Calculated properties

film of crystalline Ta3HfN4 on amorphous ZrO2, interfacial oxygen 4.5 nm⁻² by r²SCAN (remark: a learned potential made the glass) => work function of the parted electrode 6.081 eV